Computed values

- monoclinic gallium titanium oxide Ga2Ti2O7 in P2_1/c, No. 14: r2SCAN compression modulus 87 GPa
- orthorhombic lanthanum zinc silicide La3ZnSi2 in Pnma, No. 62: r²SCAN+rVV10 compression modulus 53 GPa
- tetragonal ordered Mg0.2Cd0.8Te0.2S0.8 in I-4, No. 82: r²SCAN+rVV10 compression modulus 57 GPa
- monoclinic K3O4Sb in P2/c, No. 13: r²SCAN+rVV10 compression modulus 60 GPa
- KCuTiSe3 in P21/m: r2SCAN compression modulus 37 GPa
- K2Zn3SnP4 in C222: r²SCAN+rVV10 compression modulus 37 GPa
- CuGeAsTe in R3m: r2SCAN compression modulus 63 GPa
- orthorhombic B2BaO6Zn2 in P2_12_12_1, No. 19: r2SCAN compression modulus 77 GPa
- NiAuF6 in P-1: r2SCAN compression modulus 39 GPa
- trigonal Cs3LaO6Sb2 in P-3m1, No. 164: r²SCAN+rVV10 compression modulus 39 GPa
- monoclinic KBa8Pt4 intermetallic in C2/m, No. 12: r2SCAN compression modulus 16 GPa
- hexagonal caesium auride oxide in P6_3/mmc, No. 194: r²SCAN+rVV10 compression modulus 14 GPa